## bare amorphous Al2O3, reaction SiMe3(NMe2) → SiMe3* + NMe2* (SiMe3(NMe2) = (dimethylamino)trimethylsilane), 1.11 nm² cell, gas at 10 Pa
transition-state theory on optB88-vdW//r²SCAN+rVV10 results
remark: r2SCAN+rVV10 missed its lab check on sticking probabilities; one patch of a glass that a learned potential made
activation energy for reaction out of the adsorbed state from the Arrhenius equation at 250 °C: 0.42 eV
log10 of the surface reaction rate constant relative to the adsorbed state, k in s⁻¹, T = 250 °C: 8.1
lg(k_rev/s⁻¹), T = 250 °C: 4.3
log10 of the forward rate per site in s⁻¹ at 250 °C, ignoring the reverse reaction: 4.3

## Ru (0001), bare, reaction SiMe3(OMe) → C4H11OSi* + H* (by C-H scission; SiMe3(OMe) = methoxytrimethylsilane), 10 Pa gas pressure, 1.01 nm² cell
transition-state theory on r²SCAN+rVV10 results
remark: this method missed its lab check on sticking probabilities
activation energy for reaction out of the adsorbed state from the Arrhenius equation at 250 °C: 0.26 eV
log10 of the prefactor of the reaction from the adsorbed state in s⁻¹ at 250 °C: 12.5
log10 of the surface reaction rate constant relative to the adsorbed state, k in s⁻¹, T = 250 °C: 10.0
lg(k_rev/s⁻¹), T = 250 °C: 1.5
decadic logarithm of the reaction probability per incident molecule at 250 °C: 0.0

## a-SiO₂ (4.1 OH/nm²), reaction O-H* + HfCp(NMe2)3 → O-Hf(C5H5)(NMe2)2* + HNMe2 (HfCp(NMe2)3 = (cyclopentadienyl)tris(dimethylamido)hafnium) at a full inhibitor layer of bis(dimethylamino)dimethylsilane (bound by SiMe2(NMe2)2 + H* → SiC4H12N* + C2H7N; 2.1 per nm²), 10 Pa gas pressure, 1.45 nm² cell
transition-state theory on r²SCAN+rVV10 results
remark: not checked against measurements; an unconfirmed saddle; one patch of a glass that a learned potential made; the slab has a lower form; with estimated vibrations
activation energy for reaction out of the adsorbed state from the Arrhenius equation at 250 °C: 0.65 eV
log10 of the prefactor of the reaction from the adsorbed state in s⁻¹ at 250 °C: 9.8
log10 of the surface reaction rate constant relative to the adsorbed state, k in s⁻¹, T = 250 °C: 3.6
decadic logarithm of the reaction probability per incident molecule at 250 °C: -9.0

## a-Ta₂O₅ (4.7 OH/nm²), reaction O-H* + Ru(EtCp)(dmpd) → O-Ru(EtCp)* + Hdmpd (Ru(EtCp)(dmpd) = (2,4-dimethylpentadienyl)(ethylcyclopentadienyl)ruthenium), 10 Pa gas pressure, 1.27 nm² cell
transition-state theory on r²SCAN+rVV10 results
remark: this method missed its lab check on sticking probabilities; a lower path may exist; one patch of a glass that a learned potential made; the saddle may be that of another motion; the slab has a lower form; with estimated vibrations
activation energy for reaction out of the adsorbed state from the Arrhenius equation at 250 °C: 0.70 eV
log10 of the prefactor of the reaction from the adsorbed state in s⁻¹ at 250 °C: 12.9
log10 of the surface reaction rate constant relative to the adsorbed state, k in s⁻¹, T = 250 °C: 6.1
lg(k_rev/s⁻¹), T = 250 °C: 10.5
log10 of the forward rate per site in s⁻¹ at 250 °C, ignoring the reverse reaction: 4.0

## clean TiN(100), reaction MoF6 → MoF5* + F* at a full inhibitor layer of bis(dimethylamino)dimethylsilane (bound by SiMe2(NMe2)2 → SiC4H12N* + C2H6N*; 1.1 per nm²), 10 Pa gas pressure, 1.78 nm² cell
transition-state theory on rev-vdW-DF2//r²SCAN+rVV10 results
remark: not checked against measurements; from a constrained structure, not a true saddle; its electronic state is in doubt; with estimated vibrations
activation energy for reaction out of the adsorbed state from the Arrhenius equation at 400 °C: 0.63 eV
log10 of the surface reaction rate constant relative to the adsorbed state, k in s⁻¹, T = 400 °C: 8.5
lg(k_rev/s⁻¹), T = 400 °C: -2.7
decadic logarithm of the reaction probability per incident molecule at 400 °C: 0.0

## W (110), bare, reaction Si(OH)(OtBu)3 → C12H27O4Si* + H* (by C-H scission; Si(OH)(OtBu)3 = tris(tert-butoxy)(hydroxy)silane), 10 Pa gas pressure, 1.13 nm² cell
transition-state theory on rev-vdW-DF2//r²SCAN+rVV10 results
remark: this method missed its lab check on sticking probabilities; crowded by its periodic images; the adsorbed molecule has a nearly broken bond; with estimated vibrations
activation energy for reaction out of the adsorbed state from the Arrhenius equation at 250 °C: 0.40 eV
log10 of the surface reaction rate constant relative to the adsorbed state, k in s⁻¹, T = 250 °C: 8.9

## a-Si₃N₄ with 4.3 NH₂/nm² and 4.3 NH/nm², reaction N-H* + MoCl5 → N-MoCl4* + HCl at a full inhibitor layer of butanoic acid (bound by nPrCOOH + NH2* → C4H7O2* + NH3; 4.3 per nm²), less one molecule per cell,, 10 Pa gas pressure, 1.16 nm² cell
transition-state theory on optB88-vdW//r²SCAN+rVV10 results
remark: not checked against measurements; from a constrained structure, not a true saddle; its edge-sharing tetrahedra may be unusually reactive; one patch of a glass that a learned potential made; the slab has a lower form; the true top may be higher; with estimated vibrations
activation energy for reaction out of the adsorbed state from the Arrhenius equation at 400 °C: 1.29 eV
log10 of the surface reaction rate constant relative to the adsorbed state, k in s⁻¹, T = 400 °C: 3.5
decadic logarithm of the reaction probability per incident molecule at 400 °C: -7.8

## bare Mo(110), reaction [C5H4N]* + HfCl4 → Cl* + [C5H4N]HfCl3* at a full inhibitor layer of pyridine (bound by pyridine → C5H4N* + ½ H2; 4.6 per nm²), 1.54 nm² cell, gas at 10 Pa
transition-state theory on r²SCAN+rVV10 results
remark: not checked against measurements; with estimated vibrations
activation energy for reaction out of the adsorbed state from the Arrhenius equation at 250 °C: 0.70 eV
log10 of the prefactor of the reaction from the adsorbed state in s⁻¹ at 250 °C: 13.1
log10 of the surface reaction rate constant relative to the adsorbed state, k in s⁻¹, T = 250 °C: 6.3
lg(k_rev/s⁻¹), T = 250 °C: 4.0
log10 of the forward rate per site in s⁻¹ at 250 °C, ignoring the reverse reaction: -3.1

## bare Cu(111), reaction HfCp(NMe2)3 → C11H22HfN3* + H* (by C-H scission; HfCp(NMe2)3 = (cyclopentadienyl)tris(dimethylamido)hafnium) at a full inhibitor layer of butylamine (bound by BuNH2 → C4H10N* + ½ H2; 6.1 per nm²), less one molecule per cell,, 1.48 nm² cell, gas at 10 Pa
transition-state theory on optB88-vdW//r²SCAN+rVV10 results
remark: not checked against measurements; a higher saddle may lie on the way; a surface atom is drawn up, over an unknown barrier; an unconfirmed saddle; with estimated vibrations
activation energy for reaction out of the adsorbed state from the Arrhenius equation at 250 °C: 2.04 eV
log10 of the surface reaction rate constant relative to the adsorbed state, k in s⁻¹, T = 250 °C: -6.9
decadic logarithm of the reaction probability per incident molecule at 250 °C: -19.7

## AlN(0001), with NH2 on three in four of the top Al atoms and NH3 on the rest, reaction N-H* + RuCp2 → N-Ru(C5H5)* + CpH (RuCp2 = bis(cyclopentadienyl)ruthenium), 1.00 nm² cell, gas at 10 Pa
transition-state theory on optB88-vdW//r²SCAN+rVV10 results
remark: r2SCAN+rVV10 missed its lab check on sticking probabilities; the polar slab has an unscreened field
activation energy for reaction out of the adsorbed state from the Arrhenius equation at 250 °C: 3.31 eV
log10 of the surface reaction rate constant relative to the adsorbed state, k in s⁻¹, T = 250 °C: -19.1
lg(k_rev/s⁻¹), T = 250 °C: 12.5
decadic logarithm of the reaction probability per incident molecule at 250 °C: -30.1

## clean (001) surface of C54-type TiSi₂, reaction MoCl5 → MoCl4* + Cl* at a full inhibitor layer of acetic acid (bound by AcOH → C2H3O2* + H*; 3.2 per nm²), 10 Pa gas pressure, 1.57 nm² cell
transition-state theory on rev-vdW-DF2//r²SCAN+rVV10 results
remark: not checked against measurements; an unconfirmed saddle; the slab has a lower form; with estimated vibrations
activation energy for reaction out of the adsorbed state from the Arrhenius equation at 400 °C: 0.09 eV
log10 of the surface reaction rate constant relative to the adsorbed state, k in s⁻¹, T = 400 °C: 12.5
decadic logarithm of the reaction probability per incident molecule at 400 °C: 0.0

## a-HfO₂ (6.7 OH/nm²), reaction [CH3S]* + HfCp(NMe2)3 → NMe2* + [CH3S]Hf(C5H5)(NMe2)2 (HfCp(NMe2)3 = (cyclopentadienyl)tris(dimethylamido)hafnium) at a full inhibitor layer of methanethiol (bound by MeSH + OH* → CH3S* + H2O; 3.3 per nm²), 10 Pa gas pressure, 1.19 nm² cell
transition-state theory on HSE06-D3(BJ)//r²SCAN+rVV10 results
remark: not checked against measurements; from a constrained structure, not a true saddle; one patch of a glass that a learned potential made; the true top may be higher; with estimated vibrations
activation energy for reaction out of the adsorbed state from the Arrhenius equation at 250 °C: 0.70 eV
log10 of the surface reaction rate constant relative to the adsorbed state, k in s⁻¹, T = 250 °C: 1.4
lg(k_rev/s⁻¹), T = 250 °C: 6.7
decadic logarithm of the reaction probability per incident molecule at 250 °C: -7.1

## Pt (111), bare, reaction MoCl5 → MoCl4* + Cl* at a full inhibitor layer of (dimethylamino)trimethylsilane (bound by SiMe3(NMe2) → SiC5H14N* + ½ H2; 1.8 per nm²), less one molecule per cell,, 10 Pa gas pressure, 1.67 nm² cell
transition-state theory on r²SCAN+rVV10 results
remark: not checked against measurements; an unconfirmed saddle; with estimated vibrations
activation energy for reaction out of the adsorbed state from the Arrhenius equation at 400 °C: 0.14 eV
log10 of the prefactor of the reaction from the adsorbed state in s⁻¹ at 400 °C: 13.2
log10 of the surface reaction rate constant relative to the adsorbed state, k in s⁻¹, T = 400 °C: 12.2
lg(k_rev/s⁻¹), T = 400 °C: 11.1
log10 of the forward rate per site in s⁻¹ at 400 °C, ignoring the reverse reaction: 4.1

## hydroxylated monoclinic ZrO₂(1̄11) with 4.5 bridging OH nm⁻², reaction O-H* + Ru(dmpd)2 → O-Ru(dmpd)* + Hdmpd (Ru(dmpd)2 = bis(2,4-dimethylpentadienyl)ruthenium), 10 Pa gas pressure, 1.33 nm² cell
transition-state theory on optB88-vdW//r²SCAN+rVV10 results
remark: r2SCAN+rVV10 missed its lab check on sticking probabilities
activation energy for reaction out of the adsorbed state from the Arrhenius equation at 250 °C: 1.21 eV
log10 of the surface reaction rate constant relative to the adsorbed state, k in s⁻¹, T = 250 °C: 0.6
lg(k_rev/s⁻¹), T = 250 °C: 6.2
decadic logarithm of the reaction probability per incident molecule at 250 °C: -6.9

## Si(100)-(2×1), with one Cl on each dimer atom, reaction Cl* + BuSH → SBu* + HCl (BuSH = butanethiol), 1.18 nm² cell, gas at 10 Pa
transition-state theory on rev-vdW-DF2//r²SCAN+rVV10 results
remark: this method missed its lab check on sticking probabilities; the saddle covers only part of the step
activation energy for reaction out of the adsorbed state from the Arrhenius equation at 250 °C: 0.63 eV
log10 of the surface reaction rate constant relative to the adsorbed state, k in s⁻¹, T = 250 °C: 4.8
lg(k_rev/s⁻¹), T = 250 °C: 10.2
decadic logarithm of the reaction probability per incident molecule at 250 °C: -9.6

## model native oxide of Mo: a-MoO₃, 4.1 OH nm⁻², reaction O-H* + Ru(tmm)(CO)3 → O-Ru(CO)3(tmm·H)* (Ru(tmm)(CO)3 = tricarbonyl(trimethylenemethane)ruthenium), 10 Pa gas pressure, 1.46 nm² cell
transition-state theory on rev-vdW-DF2//r²SCAN+rVV10 results
remark: this method missed its lab check on sticking probabilities; one patch of a glass that a learned potential made
activation energy for reaction out of the adsorbed state from the Arrhenius equation at 250 °C: 0.74 eV
log10 of the surface reaction rate constant relative to the adsorbed state, k in s⁻¹, T = 250 °C: 5.7
lg(k_rev/s⁻¹), T = 250 °C: 1.7
log10 of the forward rate per site in s⁻¹ at 250 °C, ignoring the reverse reaction: -2.1